Calculated properties

Task: estimate the DFT-PBEsol result for yttrium molybdenum oxide (Y3MoO6) in R-3.
Answer: net magnetic moment μ 0.3 Bohr magnetons per atom